Calculated properties

rhombohedral BiTl₃Se₃ (R3m, No. 160) by LDA → calculated smallest direct gap 0.926 eV
monoclinic GeSi₉ (Cm, No. 8), +1% uniaxial strain along [010] by GGA-PBE → calculated smallest direct gap 0.939 eV
monoclinic PtZrS₄ (P2/m, No. 10) by GGA-PBE → calculated smallest direct gap 0.805 eV
LN-type SnZnO₃ by HSE → calculated smallest direct gap 2.999 eV; vs experiment: band gap 3.4 eV